Calculated properties

crystal & symmetry & system & functional & result \\
\hline
Fr1 Hg1 Sb1 & P63/mmc & (10-12) slab & r²SCAN+rVV10 & surface energy σ 0.4 J/m2 \\
CaIr3 & P3m1 & - & DFT-r2SCAN & crystallographic density D_x 15.05 g/cm^3; energy above the lowest-energy combination of other phases 41 meV per atom; atomisation energy per atom 6.23 eV/atom; total density of states (TDOS) at E_F 0.78 per eV per atom \\
ThSb & Pm-3m & - & DFT-r2SCAN & crystallographic density D_x 10.09 g/cm^3; energy above the lowest-energy combination of other phases 164 meV per atom; atomisation energy per atom 5.18 eV/atom; total density of states (TDOS) at E_F 0.50 per eV per atom \\
Cd1 Fe1 Pd2 & P4/mmm & - & DFT-r2SCAN & cell volume per atom 16 Å³ per atom \\
B1 Ga1 & C2/m & - & DFT-r2SCAN & crystallographic density D_x 4.75 g/cm^3; energy above the lowest-energy combination of other phases 163 meV per atom; atomisation energy per atom 4.35 eV/atom; total density of states (TDOS) at E_F 0.18 per eV per atom \\
Co4 Y1 Zr1 & F-43m & - & DFT-PBEsol & shear modulus G 71 GPa; elastic modulus 189 GPa \\
Al2 H12 K3 Na2 Rb1 & Pn-3m & - & DFT-r2SCAN & energy required to liberate one H2 molecule 1.11 eV per molecule; relative mass loss Δm/m_0 for the first H2 release step 3.20 % \\
FePdSnGeS4 & P-1 & no spin & r²SCAN+rVV10 & heat of formation -0.2 eV/atom \\